α-Ga2O3 (R-3c) with Mo at 6.25% of the Ga positions and a dopant density of 2.6 × 10²¹ /cm³, periodic neutral impurities, r2SCAN lattice of the undoped host, spin-orbit coupling neglected by LAK on r²SCAN geometries (remark: not checked against measurements; other states lie between the host-like edges) → calculated change in the gap between the host-like VBM and CBM on doping 0.292 eV
α-Ga2O3 (R-3c) with Cl at 2.08% of the O positions and a dopant density of 1.3 × 10²¹ /cm³, periodic neutral impurities, r2SCAN lattice of the undoped host, spin-orbit coupling neglected by LAK on r²SCAN geometries (remark: the same calculation in HSE06 missed its lab check) → calculated change in the gap between the host-like VBM and CBM on doping 0.039 eV
α-Ga2O3 (R-3c) with Zr at 6.25% of the Ga positions and a dopant density of 2.6 × 10²¹ /cm³, periodic neutral impurities, r2SCAN lattice of the undoped host, spin-orbit coupling neglected by HSE06 on r²SCAN geometries (remark: this method missed its lab check) → calculated change in the gap between the host-like VBM and CBM on doping 0.061 eV
rutile GeO2 (P42/mnm) doped with Sn on 4.17% of the Ge sites (1.5×10²¹ cm⁻³), periodic neutral impurities, r2SCAN lattice of the undoped host, spin-orbit coupling neglected by HSE06 on r²SCAN geometries (remark: this method missed its lab check) → calculated change in the gap between the host-like VBM and CBM on doping 0.097 eV
cubic BN (F-43m) doped with C on 1.56% of the B sites (1.3×10²¹ cm⁻³), periodically repeated neutral impurity with 3m point symmetry, at the pure host's r2SCAN lattice constants, SOC not included by LAK on r²SCAN geometries (remark: not checked against measurements; other states lie between the host-like edges) → calculated change in the gap between the host-like VBM and CBM on doping -0.068 eV
MgZnO2 (Pmc21) with Al on 12.5% of the Zn sites (2.6×10²¹ cm⁻³), ordered alloy, periodic array of neutral dopants, at the undoped r2SCAN lattice, no spin-orbit coupling by LAK on r²SCAN geometries (remark: the same calculation in HSE06 missed its lab check) → calculated change in the gap between the host-like VBM and CBM on doping 0.017 eV
heavily doped AlAs (F-43m) with 3.12% substitution of Al by Si ([Si] = 6.8×10²⁰ cm⁻³), periodic neutral impurities, r2SCAN lattice of the undoped host, spin-orbit coupling neglected by TASK on r²SCAN geometries (remark: the same calculation in HSE06 missed its lab check) → calculated change in the gap between the host-like VBM and CBM on doping -0.066 eV
AlSb (F-43m) with Te on 3.12% of the Sb sites (5.4×10²⁰ cm⁻³), periodic array of neutral dopants, at the undoped r2SCAN+rVV10 lattice, no spin-orbit coupling by DFT-r2SCAN (remark: the same calculation in HSE06 missed its lab check) → calculated change in the gap between the host-like VBM and CBM on doping 0.002 eV
α-Ga2O3 (R-3c) with Ta at 6.25% of the Ga positions and a dopant density of 2.6 × 10²¹ /cm³, periodic neutral impurities, r2SCAN lattice of the undoped host, spin-orbit coupling neglected by DFT-r2SCAN (remark: the same calculation in HSE06 missed its lab check; dopant states pin the Fermi level, so the carrier count is an estimate) → calculated change in the gap between the host-like VBM and CBM on doping 0.253 eV
P6_3mc ZnO with a substitutional Ce_Zn concentration of 8.8×10²⁰ cm⁻³ (2.08% of Zn sites), dopants neutral and periodically arranged, cell fixed at undoped r2SCAN, Wyckoff site symmetry m, no SOC by DFT-r2SCAN (remark: the same calculation in HSE06 missed its lab check; another form is close in energy, and other methods may prefer it; the relaxation didn't fully converge) → calculated change in the gap between the host-like VBM and CBM on doping 0.043 eV
BP (F-43m) with 6.25% of the P atoms replaced by Se (2.7×10²¹ cm⁻³), periodic neutral impurities, r2SCAN lattice of the undoped host, spin-orbit coupling neglected by DFT-r2SCAN (remark: the same calculation in HSE06 missed its lab check) → calculated change in the gap between the host-like VBM and CBM on doping -0.016 eV
P-4m2 Si3Ge with 7.5×10²⁰ Se atoms/cm³ occupying 2.08% of the Si positions, ordered (non-random) alloy, ordered array of neutral dopants, site adjacent to 2 Si and 2 Ge atoms, undoped-host r2SCAN cell, site point group C2v, SOC off by TASK on r²SCAN geometries (remark: not checked against measurements; another form is close in energy, and other methods may prefer it; its carriers are neither clearly free nor bound) → calculated change in the gap between the host-like VBM and CBM on doping 0.035 eV
heavily doped BP (F-43m) with 1.56% substitution of P by S ([S] = 6.7×10²⁰ cm⁻³), periodic neutral impurities, r2SCAN lattice of the undoped host, spin-orbit coupling neglected by HSE06 on r²SCAN geometries (remark: this method missed its lab check) → calculated change in the gap between the host-like VBM and CBM on doping -0.034 eV
tin-doped diamond (Fd-3m, 1.56% of C sites substituted, 2.8×10²¹ cm⁻³), periodic neutral impurities, r2SCAN lattice of the undoped host, spin-orbit coupling neglected by LAK on r²SCAN geometries (remark: the same calculation in HSE06 missed its lab check; other states lie between the host-like edges) → calculated change in the gap between the host-like VBM and CBM on doping -0.633 eV
GaAs (F-43m) with Zr on 3.12% of the Ga sites (6.9×10²⁰ cm⁻³), periodic array of neutral dopants, at the undoped r2SCAN lattice, no spin-orbit coupling by DFT-r2SCAN (remark: not checked against measurements) → calculated change in the gap between the host-like VBM and CBM on doping 0.146 eV
Zn2SnO4 (P4122) with 6.25% of the O sites occupied by F (3.1×10²¹ cm⁻³), periodic neutral doping, mixed 3 Zn / 1 Sn neighbour shell, cell fixed at the r2SCAN lattice of the undoped host, site symmetry 1, no SOC by DFT-r2SCAN (remark: the same calculation in HSE06 missed its lab check; another form is close in energy, and other methods may prefer it) → calculated change in the gap between the host-like VBM and CBM on doping -0.210 eV
anatase TiO2 (I41/amd) with Ce on 6.25% of the Ti sites (1.8×10²¹ cm⁻³), periodic array of neutral dopants, at the undoped r2SCAN lattice, no spin-orbit coupling by DFT-r2SCAN (remark: the same calculation in HSE06 missed its lab check; other states lie between the host-like edges) → calculated change in the gap between the host-like VBM and CBM on doping 0.058 eV
InGaZnO4 (R3m) with Tl on 11.1% of the Zn sites (1.4×10²¹ cm⁻³), crystal with Ga and Zn in separate layers, periodic array of neutral dopants, at the undoped r2SCAN lattice, no spin-orbit coupling by HSE06 on r²SCAN geometries (remark: this method missed its lab check) → calculated change in the gap between the host-like VBM and CBM on doping -0.349 eV
AlP (F-43m) with Sn on 6.25% of the Al sites (1.5×10²¹ cm⁻³), periodic array of neutral dopants, at the undoped r2SCAN lattice, no spin-orbit coupling by LAK on r²SCAN geometries (remark: the same calculation in HSE06 missed its lab check) → calculated change in the gap between the host-like VBM and CBM on doping -0.027 eV
heavily doped GaSb (F-43m) with 3.12% substitution of Sb by Si ([Si] = 5.5×10²⁰ cm⁻³), neutral dopants in a periodic supercell, lattice constants fixed at the undoped r2SCAN+rVV10 values, without SOC by TASK on r²SCAN geometries (remark: the same calculation in HSE06 missed its lab check) → calculated change in the gap between the host-like VBM and CBM on doping 0.012 eV
InGaZnO4 (R3m) with Ta on 4% of the In sites (4.9×10²⁰ cm⁻³), crystal with Ga and Zn in separate layers, periodic array of neutral dopants, at the undoped r2SCAN lattice, no spin-orbit coupling by LAK on r²SCAN geometries (remark: the same calculation in HSE06 missed its lab check) → calculated change in the gap between the host-like VBM and CBM on doping -0.019 eV
InGaZnO4 (space group R3m) doped with 1.4×10²¹ cm⁻³ Ce on 11.1% of the Zn sites, periodically doped crystal, Ga and Zn segregated by layer, neutral dopants, cell held at the pristine r2SCAN size and shape, no spin-orbit interaction by DFT-r2SCAN (remark: the same calculation in HSE06 missed its lab check) → calculated change in the gap between the host-like VBM and CBM on doping 0.216 eV
Ge:Ti (Fd-3m, [Ti] = 6.8×10²⁰ cm⁻³, 1.56% of Ge sites), periodic neutral impurities, r2SCAN lattice of the undoped host, spin-orbit coupling neglected, conduction band minimum taken at the L point by LAK on r²SCAN geometries (remark: the same calculation in HSE06 missed its lab check; other states lie between the host-like edges) → calculated change in the gap between the host-like VBM and CBM on doping 0.208 eV
heavily doped AlSb (F-43m) with 1.56% substitution of Sb by O ([O] = 2.7×10²⁰ cm⁻³), periodic array of neutral dopants, undoped r2SCAN+rVV10 lattice, site symmetry 3m, no SOC by LAK on r²SCAN geometries (remark: not checked against measurements; other states lie between the host-like edges) → calculated change in the gap between the host-like VBM and CBM on doping 0.032 eV